Computed values

Task: estimate the ωB97X-D3(BJ) result for gaseous MgPh2⁺ (doublet, cation of: diphenylmagnesium).
Answer: minimum center–ligand bond length r(Mg–C) 2.030 angstrom, longest center-to-ligand Mg–C distance 2.476 angstrom and ∠C–Mg–C 156 degrees